First-principles data

When Fe5Pt3 in Cmmm is calculated with r²SCAN, the largest atomic magnetic moment is 3.22 μB, the magnetization is 1.77 T, the magnitude of the spin polarisation of the Fermi-level density of states is 55 % and the energy advantage of parallel spin alignment over the best alternative arrangement is 90 meV per magnetic atom.
We ran r²SCAN on Ta2Nb2C3 in C2/m and found that its crystallographic density Dx is 11.11 g/cc, its decomposition energy (negative if stable) is 10 meV per atom, its crystal binding energy relative to isolated atoms is 8.07 eV per atom and its electronic DOS g(EF) is 0.36 per eV per atom.
We ran HSE06 on Li(NH3)I in Cmc21 and found that its computed direct gap Eg^dir is 5.24 eV.
We ran r2SCAN+rVV10 on MgIn2O4(0 0 1) in P4122 (against: water) (remark: about 0.4 eV more on a face of like energy) and found that its ionization potential (semilocal DFT) is 6.45 eV and its χ (semilocal DFT) is 4.36 eV.